monoclinic Br2 Cu2 O8 Pb7 (Cm, monoclinic) by r2SCAN+rVV10 → ρ$_{calc}$ 8.05 g/cm^3, energy relative to competing phases 71 meV/atom, cohesive energy E$_c$ 4.03 eV/atom
trigonal As1 H6 Li1 O6 (P31c, trigonal) by r2SCAN+rVV10 → theoretical band-gap energy 5.2 eV
hexagonal Co2 La1 Pt3 (P6/mmm, hexagonal) by DFT (PBE) → net magnetic moment μ 0.0 μB per atom
BaMoO3Br2 (P3m1) by r2SCAN+rVV10 → net magnetic moment μ 0.0 μB per atom
monoclinic Co2 O5 S1 (C2/m, monoclinic) by DFT (r2SCAN) → E$_{form}$ -1.3 eV/atom
NaNbTe2 (P63/mmc) by r2SCAN+rVV10 → E$_{form}$ -0.8 eV/atom
monoclinic Ag2 Ge1 In2 S6 (Cc, monoclinic) by r2SCAN+rVV10 → E$_{form}$ -0.5 eV/atom
trigonal O2 Pb1 Tl2 (P-3m1, trigonal) by DFT (PBEsol) → ρ$_{calc}$ 10.53 g/cm^3, electronic density of states at the Fermi level N(E$_F$) 0.05 per eV per atom
tetragonal C2 Fe3 Mn4 Zn1 (I4/mmm, tetragonal) by DFT (r2SCAN) → largest atom-resolved magnetic moment 3.14 μ_B, magnetic polarization J 2.00 T, absolute value of the spin polarization at E$_F$ 7 %, E(lowest non-FM order) − E(FM) 39 meV per magnetic atom
ScNbSe2 (P63/mmc), no spin by DFT (r2SCAN) → bulk modulus B$_0$ 118 GPa
tetragonal Ag2 Cd1 Gd2 (P4/mbm, tetragonal) by DFT (r2SCAN) → bulk modulus B$_0$ 66 GPa
monoclinic vanadium tetrafluoride (P2$_1$/c, monoclinic) by DFT (r2SCAN) → largest altermagnetic band splitting 0.02 eV, average altermagnetic spin splitting 0.010 eV, energy gain of the most stable altermagnetic configuration over the lowest non-altermagnetic one 0.0 meV per magnetic atom
monoclinic Be3 S6 Sc2 (P2/m, monoclinic) by DFT (r2SCAN) → clamped-ion permittivity ε$_∞$ computed with the r2SCAN functional 6.46
hexagonal Au1 Bi1 Gd1 (P6$_3$/mmc, hexagonal) by DFT (r2SCAN) → V/N 27 Å3/atom
monoclinic H4 Ir1 P3 Si1 (Cm, monoclinic) by DFT (r2SCAN) → E$_{form}$ -0.3 eV/atom
hexagonal H9 Mo1 Pu1 (P-6m2, hexagonal) by DFT (r2SCAN) → ρ$_{calc}$ 6.69 g/cm^3, cohesive energy E$_c$ 2.88 eV/atom